- HfSiC2 (P63mc), -1.6% biaxial strain in the (0001) plane: DFT (r2SCAN) (remark: doubtful) ⟨ε$_∞$⟩ 11.73
- NbMoSe$_4$, nanosheet, strained -1.6% along both in-plane axes: PET-MAD-S 1.6 (machine-learned potential) E$_{strained}$ − E$_{unstrained}$ 5.942 meV/atom, mean in-plane 2D stress (positive = tensile) -1.791 N/m
- ordered Mg$_{0.5}$Zn$_{0.5}$Al$_2$O$_4$ (F$\bar{4}$3m, cubic): rigid-ion Morse (force field) isotropic shear modulus μ (Hill approximation) 83.64 GPa, E$_{Hill}$ 222.6 GPa, elastic stiffness coefficient c$_{11}$ 280.4 GPa, elastic stiffness coefficient c$_{12}$ 188.1 GPa, elastic stiffness coefficient c$_{44}$ 124.4 GPa
- In$_4$BPAs$_4$ (I4mm, tetragonal): PET-OMAD-S (machine-learned potential) volume per atom 21.0 Å³ per atom